DFT results

cubic La₂O₃ (#206), Ba_{La} defect (site 2 of 2), 1-in-16 replacement; PBEsol (remark: doubtful); net spin magnetic moment per cell: 0.489 Bohr magnetons; largest local magnetic moment (spin contribution): 0.035 Bohr magnetons
LaOH (P4/nmm), As substituting for O, 1 in 8; AM05 (remark: doubtful); net spin magnetic moment per cell: 0.500 Bohr magnetons; largest local magnetic moment (spin contribution): 0.138 Bohr magnetons
antiperovskite Ca3PbO (Pm-3m), Cd substituting for Pb, 1 in 8; r2SCAN (remark: doubtful: the moment doesn't fit the electron count, so bands are partly filled on this k-mesh); net spin magnetic moment per cell: 1 Bohr magnetons; largest local magnetic moment (spin contribution): 0.079 Bohr magnetons
LiAgGa₂Te₄ (#82), Mn_{Ag} defect, 1-in-4 replacement; AM05; net spin magnetic moment per cell: 4.076 Bohr magnetons; largest local magnetic moment (spin contribution): 4.062 Bohr magnetons
CoNi₃Al₄ (#69), Cd_{Al} defect (site 1 of 3), 12.5% Cd-doped; PBE (remark: doubtful); net spin magnetic moment per cell: 1.353 Bohr magnetons
Hf3ZrO8 (Pmm2), neutral Li interstitial, 24-atom cell; r2SCAN (remark: doubtful); net spin magnetic moment per cell: 1 Bohr magnetons; largest local magnetic moment (spin contribution): 0.496 Bohr magnetons
LiGaS2 (I-42d), As substituting for S, 1 in 16; PBE+D3(BJ); net spin magnetic moment per cell: 0.998 Bohr magnetons; largest local magnetic moment (spin contribution): 0.355 Bohr magnetons
LiH (#225), Ni_{Li} defect, 12.5% Ni-doped; PBEsol (remark: doubtful: the moment doesn't fit the electron count, so bands are partly filled on this k-mesh); net spin magnetic moment per cell: 0.632 Bohr magnetons; largest local magnetic moment (spin contribution): 0.418 Bohr magnetons
Pb₂ZrTiO₆ (#99), neutral Vac_{O} defect (next to 1 Ti), 30-site supercell; LDA; net spin magnetic moment per cell: 0.065 Bohr magnetons; largest local magnetic moment (spin contribution): 0.023 Bohr magnetons
MnO (#166), neutral Vac_{O} defect, 28-site supercell; vdW-DF; net spin magnetic moment per cell: 0.000 Bohr magnetons; largest local magnetic moment (spin contribution): 4.374 Bohr magnetons
α-LiFeO2-type LiInO₂, Ti_{In} defect, 25% Ti-doped; PBEsol (remark: doubtful: the moment doesn't fit the electron count, so bands are partly filled on this k-mesh); net spin magnetic moment per cell: 0.664 Bohr magnetons; largest local magnetic moment (spin contribution): 0.402 Bohr magnetons
ZnV₂O₆ (#5), neutral Va_{O} defect (site 3 of 3), 36-site supercell; PBE+U; net spin magnetic moment per cell: 1.999 Bohr magnetons; largest local magnetic moment (spin contribution): 0.986 Bohr magnetons
InGa₃Al₂N₆ (#8), neutral Vac_{N} defect (site 5 of 6), 36-site supercell; LDA (remark: doubtful); net spin magnetic moment per cell: 0.459 Bohr magnetons; largest local magnetic moment (spin contribution): 0.052 Bohr magnetons
Al₄Se₃S (#156), Si_{Al} defect (site 2 of 4), 1-in-16 replacement; PBE+rVV10L+U (remark: doubtful); net spin magnetic moment per cell: 0.102 Bohr magnetons; largest local magnetic moment (spin contribution): 0.003 Bohr magnetons
YCuZnP2 (P3m1), neutral P vacancy (next to 1 Cu and 3 Zn), 30-atom cell; LDA (remark: doubtful); net spin magnetic moment per cell: 0.011 Bohr magnetons; largest local magnetic moment (spin contribution): 0.001 Bohr magnetons
TaMoCo6 (P4/mmm), neutral Mo vacancy, 32-atom cell; PBE (remark: doubtful); net spin magnetic moment per cell: 15.61 Bohr magnetons